MoP (P-6m2) by DFT-r2SCAN (remark: not checked against measurements) => resistivity–mean free path product for transport along a, constant-λ approximation 13.0 ×10⁻¹⁶ Ω m², ρ₀λ product along c (constant mean free path approximation) 9.16 ×10⁻¹⁶ Ω m², direction-averaged ρ₀λ product (constant mean free path approximation) 11.4 ×10⁻¹⁶ Ω m²
Lu-doped wurtzite AlN with Lu on 8.33% of cation sites, (0001) film at +2% biaxial strain, one quasi-random Al44Lu4N48 cell, uniform polarization reversal through the layered hexagonal structure by HSE06 on r²SCAN+rVV10 geometries => calculated energy band gap (at the transition state) 4.1 eV